Simulation summary

bare Cu(111), tetrakis(dimethylamido)hafnium adsorbed on a full inhibitor layer of hexafluoroacetylacetone (enol) (bound by Hhfac → C5HO2F6* + ½ H2; 2.7 per nm²), less one molecule per cell,, 1.48 nm² cell, gas at 10 Pa
functional: transition-state theory on r2SCAN+rVV10
remark: not checked against measurements; the inhibitors move aside, over an unknown barrier; with estimated vibrations
log10 of the equilibrium fractional coverage of the molecular (non-dissociated) precursor state at 250 °C, ignoring its reactions: -4.8

TiN(111) ending in a complete oxygen layer at the would-be nitrogen sites, with every third O atom bonded to H, bis(cyclopentadienyl)dimethylhafnium adsorbed, supercell area 0.93 nm², p_gas = 10 Pa
functional: transition-state theory on rev-vdW-DF2//r2SCAN+rVV10
remark: not checked against measurements
log10 of the equilibrium fractional coverage of the molecular (non-dissociated) precursor state at 250 °C, ignoring its reactions: -6.9

bare Ru(0001) slab, HfCl4 adsorbed on a full inhibitor layer of butanal (bound by butanal → C4H7O* + ½ H2; 3.8 per nm²), less one molecule per cell,, supercell area 1.57 nm², p_gas = 10 Pa
functional: transition-state theory on r2SCAN+rVV10
remark: not checked against measurements; the inhibitors move aside, over an unknown barrier; with estimated vibrations
log10 of the equilibrium fractional coverage of the molecular (non-dissociated) precursor state at 250 °C, ignoring its reactions: 0.0

a-HfO2 with an OH site density of 6.7 sites/nm², HfCl4 adsorbed on a full inhibitor layer of ethanol (bound by EtOH + OH* → C2H5O* + H2O; 5.9 per nm²), less one molecule per cell,, supercell area 1.19 nm², p_gas = 10 Pa
functional: transition-state theory on optB88-vdW//r2SCAN+rVV10
remark: not checked against measurements; it binds more strongly between the inhibitors; one patch of a glass that a learned potential made; rates may be too high at low temperature; with estimated vibrations
log10 of the equilibrium fractional coverage of the molecular (non-dissociated) precursor state at 250 °C, ignoring its reactions: -6.0

methyl-terminated amorphous SiO2 with residual OH (2.8 Si-CH3 and 1.4 OH per nm²), a model of SiOCH, RuO4 adsorbed, supercell area 1.45 nm², p_gas = 10 Pa
functional: transition-state theory on ωB97M-V//r2SCAN+rVV10
remark: not checked against measurements; a lower, reacted state exists; one patch of a glass that a learned potential made; the slab may have a lower form
log10 of the equilibrium fractional coverage of the molecular (non-dissociated) precursor state at 250 °C, ignoring its reactions: -6.6

a-Al2O3 with an OH site density of 7.2 sites/nm², MoO2Br2 adsorbed on a full inhibitor layer of aniline (bound by aniline + OH* → C6H6N* + H2O; 4.5 per nm²), supercell area 1.11 nm², p_gas = 10 Pa
functional: transition-state theory on rev-vdW-DF2//r2SCAN+rVV10
remark: not checked against measurements; one patch of a glass that a learned potential made; the slab has a lower form; with estimated vibrations
log10 of the equilibrium fractional coverage of the molecular (non-dissociated) precursor state at 400 °C, ignoring its reactions: -12.0

amorphous Ta2O5 with 4.7 OH per nm², MoO2Cl2 adsorbed on a full inhibitor layer of butylphosphonic acid (bound by BuPO3H2 + OH* → PC4H10O3* + H2O; 4.7 per nm²), 1.27 nm² cell, gas at 10 Pa
functional: transition-state theory on ωB97M-V//r2SCAN+rVV10
remark: not checked against measurements; one patch of a glass that a learned potential made; the slab has a lower form; with estimated vibrations
log10 of the equilibrium fractional coverage of the molecular (non-dissociated) precursor state at 400 °C, ignoring its reactions: -9.3

bare W(110), bis(diethylamino)silane adsorbed on a full inhibitor layer of (dimethylamino)trimethylsilane (bound by SiMe3(NMe2) → SiC5H14N* + ½ H2; 2.0 per nm²), less one molecule per cell,, 1.48 nm² cell, gas at 10 Pa
functional: transition-state theory on optB88-vdW//r2SCAN+rVV10
remark: not checked against measurements; with estimated vibrations
log10 of the equilibrium fractional coverage of the molecular (non-dissociated) precursor state at 250 °C, ignoring its reactions: 0.0